CuI adsorbed on Al/Cu-terminated θ-CuAl2 (101) slab | RPBE//rev-vdW-DF2 (remark: the same calculation in rev-vdW-DF2 missed its lab check on binding energies) | harmonic Gibbs free energy of adsorption at 10 Pa and 200 °C -1.34 eV | harmonic Gibbs free energy of adsorption at 10 Pa and 300 °C -1.10 eV | harmonic Gibbs free energy of adsorption at 10 Pa and 400 °C -0.86 eV
NH3 adsorbed on the Al/Ru-terminated RuAl(110) surface | r²SCAN+rVV10//rev-vdW-DF2 (remark: the same calculation in rev-vdW-DF2 missed its lab check on binding energies; the slab's lower magnetic state isn't used) | harmonic Gibbs free energy of adsorption at 10 Pa and 200 °C -0.05 eV | harmonic Gibbs free energy of adsorption at 10 Pa and 300 °C 0.16 eV | harmonic Gibbs free energy of adsorption at 10 Pa and 400 °C 0.37 eV
CH3CH2NCH2 adsorbed on Al-terminated Ni2Al3(10-11) | optB88-vdW//rev-vdW-DF2 (remark: the same calculation in rev-vdW-DF2 missed its lab check on binding energies) | harmonic Gibbs free energy of adsorption at 10 Pa and 200 °C -1.27 eV | harmonic Gibbs free energy of adsorption at 10 Pa and 300 °C -0.99 eV | harmonic Gibbs free energy of adsorption at 10 Pa and 400 °C -0.71 eV